Computed values

PET-MAD (a learned potential, unrelaxed) gives S for Si in plane 3 (site 1, with 4 Si as neighbours) at a contact of amorphous Ti0.50Si0.50 on Si, sample 14 an energy change on segregation from the bulk of -0.418 eV.

PET-MAD (a learned potential, unrelaxed) predicts that Sn_Si in the film at the a-Ti0.33Si0.67/Si interface (sample 3, site 1, neighbors: 4 Si) has an energy change on segregation from the bulk of -0.377 eV.

HSE06+SOC gives Sb_Si at the a-Co0.50Si0.50/Si contact (sample 2, plane 1, site 3, neighbours: 4 Co, 2 Si) an energy change on segregation from the bulk of -1.04 eV and a change in electron Schottky barrier height of -0.264 eV.

HSE06+SOC predicts that silicon contacted by amorphous Ti0.33Si0.67 (sample 2) with In in place of Si at site 1 of plane 3 (4 neighboring Si atoms) has an energy change on segregation from the bulk of -0.511 eV and a change in electron Schottky barrier height of 0.316 eV.